Calculated properties

Crystal  System  Method  Remark  Result
Fd-3m Si(111) on Cmc21 Si2N2O(010)  -  r2SCAN+rVV10  -  ideal work of separation (W_sep) 2.44 J m-2; smallest cross-interface atomic separation 1.77 Å; interfacial dipole -0.27 eV
Hf2Au on N-terminated diamond(110)  -  r2SCAN with HSE06 band edges  this method failed its lab check  barrier height ΦBn 2.52 eV; barrier height ΦBp 2.78 eV
ZnTe(100) (F-43m) on an AlSb(100) (F-43m) substrate, coincidence cell 2  -  r2SCAN+rVV10 with HSE06 band edges  -  valence band offset Ev(film) − Ev(substrate) 0.01 eV
Pd3S(110) (Cmcm)/TiNb3O6(10-11) (R-3)  -  r2SCAN+rVV10  -  smallest cross-interface atomic separation 2.05 Å; interfacial dipole 0.30 eV
P63/m Si3N4(10-10) on F-43m BAs(110)  -  r2SCAN+rVV10 with HSE06 band edges  -  valence band offset Ev(film) − Ev(substrate) -1.16 eV; conduction band offset Ec(film) − Ec(substrate) 2.88 eV
ZnTe(110) (F-43m) on a MgTiO3(10-14) (R-3) substrate  -  r2SCAN+rVV10 with HSE06 band edges  -  valence band offset Ev(film) − Ev(substrate) 3.40 eV; conduction band offset Ec(film) − Ec(substrate) 0.16 eV
P impurity on a mixed (Ge,Si) site at the interface between NiSi0.5Ge0.5(010) and Si0.5Ge0.5(001)  1.62×10¹⁴ per cm²  r2SCAN  an idealized interface; this method failed its lab check  energy difference ΔE for Si-site substitution in the first NiSi0.5Ge0.5 atomic layer, measured from the main interface site 0.24 eV; E(Ge site, 2nd NiSi0.5Ge0.5 atomic layer) − E(main interface site) 0.00 eV; energy relative to the main interface site (Ge site, third atomic layer of NiSi0.5Ge0.5) 0.40 eV; dopant energy on the Ge sublattice deep inside NiSi0.5Ge0.5, relative to the primary interface site 0.32 eV
GeO2(110) (rutile structure) with a Co(0001) overlayer  -  r2SCAN+rVV10  -  interfacial distance 1.93 Å